Simulation summary

Task: estimate the r2SCAN result for a neutral N vacancy (site 1 of 3) in Hf3Zr3CN3 in Cm (30-atom cell, from the pure elements).
Answer: defect formation energy 3.87 eV